DFT results

Ba3GeO9Si2 in R-3m / r2SCAN meta-GGA (remark: doubtful: the cell and its end members may not have kept one structure) / ΔH_mix relative to BaSiO3 (R-3m) and BaGeO3 (R-3m) 40.03 meV atom⁻¹